Simulation summary

An ultrathin sheet of ordered In0.5Ga0.5Se was studied in revPBE (remark: doubtful: it includes the strain energy of another functional's geometry), where its energy of mixing from InSe and GaSe as such sheets equals 8.920 meV/atom.